Calculated properties

Within TASK, an Si2=N• dangling bond near the Si₃N₄/polar GaN interfaces (Si₃N₄/GaN interface #2 (N-polar, (0001̄)), 1.8 Å on the amorphous Si₃N₄ side) (remark: one site in one model; shallow levels aren't counted) is found to have a stable charge with the Fermi level at the VBM of GaN of 0.00 e and a stable charge with the Fermi level at the CBM of GaN of -1 e.